4H-SiC (P6$_3$mc), (As$_{Si}$–P$_{C}$) defect complex, on the hexagonal site of C and the quasi-cubic site of Si, net spin 1 μB at charge +1 and 0 μB at charge 0 by r²SCAN (remark: one charge is never the lowest (negative U); the same atoms are lower as another defect) → ΔQ in the one-dimensional configuration coordinate diagram (+1/0) 2.14 amu^½ Å, max. atomic displacement, +1/0 0.23 Å